* CrFe₅C₃ [P2/m]: GGA-PBEsol K_0 250 GPa
* β-V₂O₅ [P2₁/m]: r2SCAN+U+rVV10 K_0 66 GPa [measured: V2O5 (Pmmn): bulk modulus 50 GPa]